Computed values

- Be2(BO3)(ClO2) (C2): DFT-r2SCAN electronic permittivity 2.61
- Ca2PbO4 (Pbam): DFT-HSE06 electronic permittivity 3.94, lowest optical vibration at Γ 77 cm⁻¹, highest vibration at Γ, with the longitudinal shift 601 cm⁻¹
- Cs4Mo3Re2O18 (C2/c): DFT-r2SCAN electronic permittivity 2.73, lowest optical vibration at Γ 20 cm⁻¹, highest vibration at Γ, with the longitudinal shift 1000 cm⁻¹
- LiAlF4 (P2_1/c): DFT-r2SCAN electronic permittivity 1.98
- Ba2GeSe4 (P2_1/m): DFT-r2SCAN electronic permittivity 5.50
- ZrCl4 (C2/m): DFT-r2SCAN electronic permittivity 3.56
- LiLaS2 (P3m1): DFT-r2SCAN electronic permittivity 4.63
- CaMgZr2N4 (R-3m): DFT-PBEsol electronic permittivity 9.65, lowest optical vibration at Γ 87 cm⁻¹, highest vibration at Γ, with the longitudinal shift 631 cm⁻¹, static birefringence 3.04, lowest polar vibration 158 cm⁻¹
- KBaSb (F-43m): DFT-r2SCAN electronic permittivity 5.52, lowest optical vibration at Γ 93 cm⁻¹, highest vibration at Γ, with the longitudinal shift 137 cm⁻¹
- NaBO2 (Cmc2_1): DFT-r2SCAN electronic permittivity 2.17
- AgTaWO6 (Imm2): DFT-r2SCAN electronic permittivity 4.93, lowest optical vibration -145 cm⁻¹, highest vibration at Γ, with the longitudinal shift 976 cm⁻¹
- KLi2PS4 (I-42m): DFT-r2SCAN electronic permittivity 3.84, lowest optical vibration at Γ 88 cm⁻¹, highest vibration at Γ, with the longitudinal shift 576 cm⁻¹
- AuScSe2 (R-3m): DFT-r2SCAN electronic permittivity 7.90
- Ba3Sn6As4S15 (R3m): DFT-r2SCAN electronic permittivity 7.77
- Na5LuW4O16 (I41/a): DFT-r2SCAN electronic permittivity 3.06, lowest optical vibration at Γ 55 cm⁻¹, highest vibration at Γ, with the longitudinal shift 956 cm⁻¹
- Ca3Mg2P8 (C2/m): DFT-r2SCAN electronic permittivity 9.25